{"formula": "Sr2Pd4CuGa3", "sg": "P-4m2", "xc": "r2SCAN", "density of electronic states g(E) within roughly 0.4 eV on either side of the Fermi level [states/eV per atom]": 0.453}
{"formula": "Ti2GaN", "sg": "P6_3/mmc", "case": "Fe(Ga) defect, 1 of 8 replaced", "xc": "PBEsol", "density of electronic states g(E) within roughly 0.4 eV on either side of the Fermi level [states/eV per atom]": 0.465, "spin polarisation of the electronic states near the Fermi level [%]": -4.58, "maximum atom-resolved spin moment [μB]": 2.209}